DFT-PBE gives Fe2CoNiB4 in No. 6 (remark: doubtful: it includes the strain energy of another functional's geometry) a ΔEf of -0.31 eV atom⁻¹.

DFT (r2SCAN) predicts that CaF2-type NiSi2 (remark: doubtful: it includes the strain energy of another functional's geometry) has a ΔEf of -0.34 eV atom⁻¹. Experiment gives it a formation enthalpy of -20.85 kcal/mol (298 K).